Within GGA-PBEsol, MgHf3N4 (space group Pm-3m, cubic) (remark: without LO-TO splitting) is found to have a highest optical phonon frequency at Γ of 549 cm^-1.
Li2CdSiSeTe3 (space group Cm, monoclinic) was studied in r²SCAN (remark: without LO-TO splitting), where its highest optical phonon frequency at Γ equals 400 cm^-1.
ZnHfF6 (space group Fm-3m, cubic) was studied in PET-MAD-S 1.6 (machine-learned potential) (remark: without LO-TO splitting), where its highest optical phonon frequency at Γ equals 659 cm^-1.
TiSn2Se6 (space group C2/m, monoclinic) was studied in rVV10 (remark: without LO-TO splitting), where its highest optical phonon frequency at Γ equals 243 cm^-1.
ordered Mg0.2Zn0.8Se (space group R3m, rhombohedral) was studied in PET-OMAD-S+D3(BJ) (machine-learned potential) (remark: without LO-TO splitting), where its highest optical phonon frequency at Γ equals 337 cm^-1.
SrNiAuZn (space group R3m, rhombohedral) was studied in GGA-PBEsol (remark: without LO-TO splitting), where its highest optical phonon frequency at Γ equals 220 cm^-1.
In5As4Sb (space group R3m) (+1.5% uniaxial strain along [11-20]) was studied in r²SCAN (remark: without LO-TO splitting), where its highest optical phonon frequency at Γ equals 222 cm^-1.
CoNi2Ag (space group R-3m, rhombohedral) was studied in r²SCAN (remark: without LO-TO splitting), where its highest optical phonon frequency at Γ equals 287 cm^-1.
Mo2N (space group R-3m, rhombohedral) was studied in GGA-PBEsol (remark: without LO-TO splitting), where its highest optical phonon frequency at Γ equals 634 cm^-1.
Within PET-MAD-S 1.6 (machine-learned potential), MoTa2W3 (space group Amm2) (remark: without LO-TO splitting) is found to have a highest optical phonon frequency at Γ of 209 cm^-1.
ordered Sc0.2In0.6Ga0.2N (space group R3m, rhombohedral) (-2.25% biaxial strain in the (0001) plane) was studied in HSE (remark: without LO-TO splitting), where its highest optical phonon frequency at Γ equals 722 cm^-1.
Within r²SCAN, ordered Ge0.6Si0.4 (space group R-3m, rhombohedral) (+4.5% biaxial strain in the (0001) plane) (remark: without LO-TO splitting) is found to have a highest optical phonon frequency at Γ of 426 cm^-1.